Computed values

Task: estimate the DFT-r2SCAN result for Ti4C2SeS [#187].
Answer: unscreened Drude plasma energy 2.55 eV, lowest unscreened intraband plasma energy over electric-field directions 2.26 eV, energy of the lowest plasmon mode 9.21 eV, solar absorptivity of the opaque material 48 %, light transmittance τ_v of a 10 nm layer 36 % and hyperbolic window width 0.00 eV

Task: estimate the DFT-r2SCAN result for Sc2CoSn2 [#141].
Answer: C11 173 GPa, C12 55.1 GPa, C13 52.0 GPa, C33 140 GPa, C44 44.2 GPa and C66 65.2 GPa

Q: What does DFT-r2SCAN give for Sr3Ag2Ge3 [#63]?
A: The volume per atom is 26.3 Å³ per atom.

Q: What does DFT-r2SCAN give for Th2OsPt3Si4 [#115]?
A: The density of states at the Fermi level is 0.30 per eV per atom.

Q: What does r2SCAN+rVV10 give for Na2LiCaCl5 [#36]?
A: The m_e* along a is 0.44 mₑ, the b-axis electron effective mass is 0.46 mₑ and the electron effective mass along [001] is 0.47 mₑ.

Task: estimate the DFT-r2SCAN result for YPdZn4 [#216].
Answer: ΔH_f -0.41 eV per atom

Q: What does DFT-r2SCAN give for MnCo4Ga3 [R-3m]?
A: The net magnetization is 0.00 μ_B/atom.

Q: What does DFT-r2SCAN give for Zr2SnSb2 [P4/mbm]?
A: The real part of the dielectric function at 633 nm is 5.7 and the dielectric loss factor ε″ at 633 nm wavelength is 21.

Q: What does DFT-r2SCAN give for LaZr2Sn [Cmcm]?
A: The calculated band-gap energy (incl. SOC) is 0.00 eV.

Task: estimate the DFT-HSE06 result for CoCrF5 [#71].
Answer: calculated min. direct gap 4.93 eV

Q: What does r2SCAN+rVV10 give for CaAl2Br8 [C2/c]?
A: The average Bader volume of Ca is 14.0 Å³, the average Bader volume of Al is 5.3 Å³ and the average Bader volume of Br is 41.1 Å³.

Q: What does r2SCAN+U give for Rb2NaMnO4 [#11]?
A: The pressure coefficient of the band gap dE_g/dP is 12.1 meV/GPa, the calculated volumetric deformation potential of the energy gap is -0.41 eV, the calculated dE_g^dir/d ln V is -0.91 eV, the volume dependence of the magnetic moment, ∂ln m/∂ln V is 0.08 and the bulk modulus −V(∂P/∂V) is 33.8 GPa.

Task: estimate the DFT-r2SCAN result for TlCrO4Br [C2/m].
Answer: electric field gradient (EFG) V_zz at bromine nuclei -37.2 ×10²¹ V/m², electric field gradient asymmetry η at the bromine nucleus 0.45, magnitude of the Br quadrupole coupling constant 277 MHz and position of the highest-frequency peak in the bromine NQR spectrum 143 MHz

Task: estimate the r2SCAN+rVV10 result for C12H16Br2MnN8 [C2/c].
Answer: calculated min. direct gap 3.30 eV

Task: estimate the r2SCAN+U result for Sr3Fe2IrO9 [P-3m1].
Answer: shear modulus 79.3 GPa, modulus of elasticity 204 GPa, Poisson's ratio 0.28, ρ_calc 6.41 g/cm³, bulk modulus −V(∂P/∂V) 157 GPa and elastic anisotropy index Aᵁ 0.08

Task: estimate the r2SCAN shifted to the HSE06 gap result for Rb2PO3 [#12].
Answer: RI at 589 nm (vibration direction 6° from a) 1.58, b-axis refractive index at 589 nm 1.59 and n (λ = 589 nm, E nearly ⊥ ab) 1.60